Calculated properties

We ran HSE06 on K₂NaRuF₆ (space group P2₁/c) and found that its calculated min. direct gap is 2.72 eV. When CuUSn₂S₅ (space group Cmc2₁) is calculated with HSE06, the calculated min. direct gap is 0.82 eV.